Computed values

- RbGa3O5 (Pmma, no. 51): DFT-r2SCAN net magnetization 0.0 μB per atom
- LaAl3C3 (R3m, no. 160): DFT-r2SCAN net magnetization 0.0 μB per atom
- TiO2 (C2/m, no. 12): DFT-PBEsol net magnetization 0.0 μB per atom
- Ga(OH)2Cl (C2/c, no. 15): DFT-r2SCAN net magnetization 0.0 μB per atom
- cubic AlN (F-43m, no. 216): DFT-r2SCAN net magnetization 0.0 μB per atom
- TlZr4Te5 (P-6m2): r2SCAN+rVV10 net magnetization 0.0 μB per atom
- Ir3GeSi2 (Pnma, no. 62): DFT-r2SCAN net magnetization 0.0 μB per atom
- CsTaF6 (R-3): DFT-r2SCAN net magnetization 0.0 μB per atom
- Hf2ON2 (P1, no. 1): r2SCAN+rVV10 net magnetization 0.0 μB per atom
- SnWO4 (I41/amd): DFT-r2SCAN net magnetization 0.0 μB per atom
- Sr4Ti3GeO12 (P4/m): HSEsol net magnetization 0.0 μB per atom
- Hf6N2Po (C2221, no. 20): DFT-PBEsol net magnetization 0.0 μB per atom
- La5Y3O12 (P1, no. 1): DFT-HSE06 net magnetization 0.0 μB per atom
- HgCdBe2Te4 (I-4, no. 82): r2SCAN+rVV10 net magnetization 0.0 μB per atom
- Ge2Sb2O9 (C2/c, no. 15): DFT-r2SCAN net magnetization 0.0 μB per atom
- BiSc2SbO8 (Imm2, no. 44): r2SCAN+rVV10 net magnetization 0.0 μB per atom